Calculated properties

zinc blende SiC, at a pressure of 12 GPa by AM05 => ΔH with respect to P63mc (form 1) 0.400 meV per atom